First-principles data

| Formula | Theory | Reactant W-F distance to the leaving group [Å] | Summed Wiberg-Mayer bond order to the departing ligand | Relaxed force constant of the dissociating bond [N/m] | Σq_Bader over the atoms of the leaving ligand, reactant state [e] | Electronic dissociation energy to unrelaxed fragments [kJ/mol] |
|---|---|---|---|---|---|---|
| the gas-phase reaction W(NtBu)2F2 → W(NtBu)2F + F | PBE0-D3(BJ) | 1.872 | 0.68 | 436 | -0.68 | 590 |